Computed values

loss of one H atom from adsorbed N2H4 to the Ru(0001) surface, leaving NH2NH* and H*, at a NH precoverage of 9.8 per nm², surface cell area 1.02 nm²
functional: optB88-vdW//rev-vdW-DF2
remark: not checked against measurements; the layer rearranges into a higher form than its reference, and a lower one may exist
reaction energy at infinite separation of the adsorbed species: 0.52 eV